First-principles data

We ran r2SCAN meta-GGA on a neutral missing hafnium atom in Hf-Pd-Sn compound Hf₂Pd₉Sn in P4/mmm, No. 123 (24-atom cell, μi = μi(pure element)) and found that its formation energy is 4.8 eV.
When a phosphorus dopant on a germanium site (site 12 of 12) in SnGe₁₂Si₃ in Pm, No. 6 (1/24 substitution) is calculated with PET-OMat-S (machine-learned potential), the substitution energy is -0.2 eV.
We ran HSE06 hybrid DFT on a (101̄0) slab of Zr-Au-In compound ZrAuIn in P6̄2m, No. 189 (slab thickness = 6.2 Å) and found that its calculated band gap is 0.0 eV.
We ran OFR2 on a molybdenum dopant on a rhodium site in A15 RhNb₃ (1/8 substitution) and found that its density of states within about 0.4 eV of the Fermi level is 0.852 states/eV per atom.
When barium vanadium sulfide (BaVS₃) in Cmc2₁, No. 36 is calculated with HSE06 hybrid DFT (remark: doubtful: it includes the strain energy of another functional's geometry), the formation energy is -1.6 eV per atom.
When a (001) slab of Ru-Ir compound RuIr in Pmma, No. 51 (slab thickness = 4.7 Å) is calculated with r2SCAN meta-GGA, the work function is 5.4 eV.
When copper iron iodide (CuFeI₄) in C2, No. 5 is calculated with HISS, the calculated widest gap near the Fermi level is 2.138 eV, the calculated gap between filled and empty levels is 2.138 eV and the largest spin moment on one atom is 3.938 μB.
We ran MACE-MPA-0 (machine-learned potential) on a (100) slab of Co-Pt-Ni compound Co₃Pt₄Ni in I4/mmm, No. 139 (slab thickness = 7.5 Å) and found that its surface energy is 2.0 J/m².
We ran r2SCAN meta-GGA on a (100) slab of V-Mo compound V₅Mo in Cmmm, No. 65 (slab thickness = 4.2 Å) and found that its density of states within about 0.2 eV of the Fermi level is 1.527 states/eV per atom.
When the (001) surface of PdTeI in P42/mmc (5.6 Å film) is calculated with WC, the density of states within about 0.2 eV of the Fermi level is 0.673 states/eV per atom.
When a neutral missing barium atom (3-fold site) in barium indium nitride (Ba₉In₄N) in P1̄, No. 2 (28-atom cell, μi = μi(pure element)) is calculated with HSE06 hybrid DFT (remark: doubtful: it includes the strain energy of another functional's geometry), the formation energy is 1.5 eV.
We ran HSE06 hybrid DFT on the Ti-Ta-W compound TiTaW₂ in Imm2, No. 44 (remark: doubtful: it includes the strain energy of another functional's geometry) and found that its formation energy is 0.0 eV per atom.
When a (110) slab of Ir-Rh-Pt compound IrRh₂Pt in P4/mmm, No. 123 (slab thickness = 3.8 Å) is calculated with r2SCAN meta-GGA, the work function is 5.6 eV.
We ran MACE-MPA-0 (machine-learned potential) on a neutral O vacancy (next to 4 Ca) in Ca2Sb2O7 in Fd-3m (44-atom cell, from the pure elements) and found that its formation energy is 2.7 eV.
We ran GGA-PBEsol on a (110) slab of Mo-Pt compound Mo₅Pt₄ in I4/mmm, No. 139 (slab thickness = 11.8 Å) and found that its density of states within about 0.2 eV of the Fermi level is 1.075 states/eV per atom.
When a neutral missing sulfur atom (site 1 of 2) in Mo₃NbS₂Se₆ in P3m1, No. 156 (36-atom cell, μi = μi(pure element)) is calculated with rMS-RPBEl (remark: doubtful: it includes the strain energy of another functional's geometry), the formation energy is 2.9 eV.